Calculated properties

Zn impurity at the Sigma 11 (113) symmetric tilt boundary about [1-10] in fcc Al, segregation site: most compressed Al, boundary area per solute atom = 0.93 nm² | r2SCAN meta-GGA (remark: this method missed its lab check) | segregation energy from substitutional solution in bulk aluminum (negative when the solute is bound) 0.03 eV